Calculated properties

clean Si$_{0.5}$Ge$_{0.5}$(100)-p(2×2) surface with buckled dimers, recoil ejection of Si from the surface, kick along the outward normal to the Si atom, which has 2 Si-Ge and 1 Si-Si bonds to the surface and lies 0.90 Å below the highest atom, 1.22 nm² cell at 0 K, one trajectory after a recoil of 6.718 eV by r2SCAN molecular dynamics -> potential energy change at 88.49 fs 5.88 eV, potential energy change at 116.31 fs 6.01 eV, potential energy change at 156.06 fs 6.01 eV